Computed values

We ran PBEsol on a (100)-oriented Ag2GeSTe2 surface (Cmc21, no. 36) (13.0 Å thin film) and found that its ionization potential is 4.91 eV. When a sheet of Bi2SSe2 (R3m) (1 layer) is calculated with LDA (remark: doubtful), the ionization potential is 6.41 eV. When a (100)-oriented KCsS surface (P4/nmm, no. 129) (10.1 Å thin film) is calculated with r2SCAN+D3(BJ), the ionization potential is 2.98 eV. We ran HSEsol+SOC on a (100)-oriented ordered Cs0.5Rb0.5BrF surface (I4mm, no. 107) (4.2 Å thin film) and found that its ionization potential is 5.75 eV. When the (100) surface of Na4InBr5 (I4/m) (9.6 Å film) is calculated with r2SCAN+D4, the ionization potential is 5.10 eV. When the (110) surface of Cs2HfCl4Br2 (C2/m) (12.7 Å film) is calculated with revTPSS, the ionization potential is 6.09 eV. We ran PBEsol on a slab cut parallel to the (001) plane of MgAs2 (slab thickness of about 8 Å) and found that its ionization potential is 4.51 eV. We ran r2SCAN+D3(BJ) on an atomically thin sheet of Y2CI2 (P-3m1, no. 164) (thickness of 3 layers) and found that its ionization potential is 5.34 eV. When an atomically thin sheet of CdCaI4 (C2/m, no. 12) (thickness of 2 layers) is calculated with HSE06+D3, the ionization potential is 7.23 eV. We ran r²SCAN on a (110)-oriented PtFeHf2Sb2 surface (I-42d, no. 122) (4.4 Å thin film) and found that its ionization potential is 4.02 eV. When the (11-20) surface of FrZnAs (P-6m2) (4.2 Å film) is calculated with r²SCAN, the ionization potential is 3.04 eV. We ran GAM on a (11-20)-oriented CdCN2 surface (R-3m, no. 166) (5.3 Å thin film) and found that its ionization potential is 4.88 eV. When the (11-20) surface of GaAl2N2P (P3m1) (6.7 Å film) is calculated with HSE06, the ionization potential is 5.49 eV. We ran PBEsol on a (100)-oriented Ga5InN6 surface (C2, no. 5) (14.6 Å thin film) and found that its ionization potential is 5.84 eV. When a (110)-oriented RbCs2AsF6 surface (Fm-3m, no. 225) (13.3 Å thin film) is calculated with LDA, the ionization potential is 5.51 eV. We ran PBEsol on a sheet of GeP (R3m) (2 layers) (remark: doubtful) and found that its ionization potential is 5.25 eV. When a (001)-oriented ordered Si0.5Ge0.5 surface (P4122, no. 91) (4.2 Å layer with hydrogen surface passivation) is calculated with HISS, the ionization potential is 6.30 eV. When the (010) surface of Tl2HfSe3 (P21/m) (5.9 Å film) is calculated with BLYP, the ionization potential is 5.04 eV. We ran r2SCAN+rVV10 on the (010) surface of Cd4S3Te (Cm) (8.5 Å film) and found that its ionization potential is 6.09 eV. When a (001)-oriented GaKH2 surface (Cmcm, no. 63) (4.5 Å thin film) is calculated with r²SCAN, the ionization potential is 3.32 eV. We ran r2SCAN+D3(BJ) on a (11-20)-oriented K3Cl2I surface (P-3m1, no. 164) (4.6 Å thin film) and found that its ionization potential is 5.73 eV. When a (010)-oriented GaO surface (Immm, no. 71) (9.9 Å thin film) is calculated with PBEsol, the ionization potential is 5.40 eV. We ran HSE06 on a (10-11)-oriented BiYO3 surface (R-3, no. 148) (9.8 Å thin film) and found that its ionization potential is 6.28 eV. We ran HSE06+D3 on a sheet of NbS2F2 (P-1) (2 layers) and found that its ionization potential is 6.17 eV. We ran PBEsol on a (10-11)-oriented ZrCaO3 surface (R-3, no. 148) (9.2 Å thin film) and found that its ionization potential is 5.24 eV. When an atomically thin sheet of PdP2S6 (C2, no. 5) (thickness of 3 layers) is calculated with rVV10, the ionization potential is 6.27 eV. When a (10-10) film of Rb2AgRhCl6 (about 12 Å thick (on the ordered crystal's own axes)) is calculated with HISS, the ionization potential is 6.49 eV. When an atomically thin sheet of AlPS4 (C2/m, no. 12) (thickness of 3 layers) is calculated with BLYP+D3, the ionization potential is 5.58 eV. We ran r²SCAN on a (100)-oriented PtNa2Te2 surface (Cmc21, no. 36) (7.8 Å thin film) and found that its ionization potential is 4.56 eV. When a sheet of TaMoSe3Te (Cm) (2 layers) is calculated with HSE06+D3(BJ), the ionization potential is 5.42 eV. When the (110) surface of Al2NP (Pmc21) (15.1 Å film) is calculated with LDA, the ionization potential is 5.40 eV. When a (010)-oriented VIn2O5 surface (Cmcm, no. 63) (10.7 Å thin film) is calculated with HSE06, the ionization potential is 5.02 eV.